We ran transition-state theory on optB88-vdW//r2SCAN+rVV10 on Mo(CO)6 adsorbed on amorphous WO$_{3}$ with an OH density of 4.1 nm⁻², as a model of native W oxide (in-plane cell area 1.46 nm², pressure of the gas 10 Pa) (remark: not checked against measurements; one patch of a glass that a learned potential made) and found that its log10(equilibrium coverage) of the molecularly adsorbed species at 250 °C, as a fraction of sites and with reactions neglected is -6.8. We ran CCSD(T)//ωB97X-D3(BJ) on the gas-phase dissociative ionization e⁻ + FeCpH → FeCp⁺ + H + 2 e⁻ (remark: not checked against measurements) and found that its 0 K thermochemical limit for the reaction is 9.85 eV.